Computed values

formula, space group, system, method, remark, highest-frequency Γ mode without LO–TO splitting [cm-1]
ScPbPBr2, P-6m2, at 1.5 GPa, LDA, without LO-TO splitting, 426